DFT results

N₂O* dissociation to NO* and N* on Ir(111) with 1.9 preadsorbed methylcyclopentadienyl groups per nm² (slab area 1.61 × 10⁻¹⁴ cm² per cell) was studied in rev-vdW-DF2 (remark: this method missed its lab check on clean surfaces' barriers; the barrier may be too high, as the path starts above the reactants' lowest state), where its barrier height from the adsorbed reactant to the transition state equals 0.63 eV, its E_a,rev (from separately adsorbed products) equals 1.70 eV and its energy of the activated complex relative to the reactant in the gas phase equals -0.22 eV. the splitting of adsorbed Rh(acac)(CO)₂ into Rh(CH₃C(O)CHC(CH₂)O)(CO)₂* and H* on Rh(111) with a preadsorbed CO density of 3.8 per nm² (1.57 nm² cell, acac: acetylacetonate) was studied in optB88-vdW//rev-vdW-DF2 (remark: the same calculation in rev-vdW-DF2 missed its lab check on clean surfaces' barriers), where its barrier height from the adsorbed reactant to the transition state equals 0.54 eV, its energy of the activated complex relative to the reactant in the gas phase equals -3.05 eV and its E_TS(covered) − E_TS(clean), both relative to the gas phase equals -0.20 eV. Within r2SCAN+rVV10//rev-vdW-DF2, Si₃H₈* dissociation into SiH₃SiHSiH₃* and H* on the Si-terminated (112) surface of tetragonal WSi₂ with 12.9 preadsorbed O atoms per nm² (slab area 1.24 × 10⁻¹⁴ cm² per cell) (remark: the same calculation in rev-vdW-DF2 missed its lab check on clean surfaces' barriers; the surface itself rearranges; it may split as it lands; may include a further rebuilding of the surface) is found to have a barrier height from the adsorbed reactant to the transition state of 1.11 eV. the elementary step CH₃OH* → CH₃* + OH* over Si/Ti-terminated C54-TiSi₂(131) with lattice axes ordered a < b < c was studied in rev-vdW-DF2 (remark: this method missed its lab check), where its barrier height from the adsorbed reactant to the transition state equals 1.28 eV and its energy of the activated complex relative to the reactant in the gas phase equals -0.05 eV. Within r2SCAN+rVV10//rev-vdW-DF2, the reaction Si3H8* → SiH3SiH2* + SiH3* on Si-terminated PtSi(011) (axes b < a < c) precovered with 15.8 Si per nm² (slab area 1.58 × 10⁻¹⁴ cm² per cell) (remark: the same calculation in rev-vdW-DF2 missed its lab check on clean surfaces' barriers; the search may have missed a lower arrangement of the layer) is found to have a barrier height from the adsorbed reactant to the transition state of 1.12 eV and an energy of the activated complex relative to the reactant in the gas phase of 0.59 eV. the decomposition of Si₃H₈* to SiH₃SiHSiH₃* and H* on the Sc/Si-terminated (010) surface of ScSi indexed with c < a < b was studied in optB88-vdW//rev-vdW-DF2 (remark: the same calculation in rev-vdW-DF2 missed its lab check; it probably has a faster way to split), where its barrier height from the adsorbed reactant to the transition state equals 0.41 eV and its energy of the activated complex relative to the reactant in the gas phase equals -1.81 eV. the reaction Ni(CH2CHCH2)* → Ni* + CH2CHCH2* on Ni/Si-terminated NiSi(010) (axes b < a < c) was studied in r2SCAN+rVV10//rev-vdW-DF2 (remark: the same calculation in rev-vdW-DF2 missed its lab check; only an estimate, as no saddle converged), where its barrier height from the adsorbed reactant to the transition state equals 0.86 eV. Within optB88-vdW//rev-vdW-DF2, the reaction Mo((CH3)3CN)2(N(CH3)2)2* → Mo((CH3)3CN)(N(CH3)2)2* + (CH3)3CN* on Si-terminated tetragonal MoSi2(112) precovered with 4.8 Cl per nm² (slab area 1.65 × 10⁻¹⁴ cm² per cell) (remark: the same calculation in rev-vdW-DF2 missed its lab check on clean surfaces' barriers; the surface itself rearranges; the layer rearranges into a higher form than its reference, and a lower one may exist; only an estimate, as no saddle converged) is found to have a barrier height from the adsorbed reactant to the transition state of 2.35 eV and an energy of the activated complex relative to the reactant in the gas phase of 0.48 eV.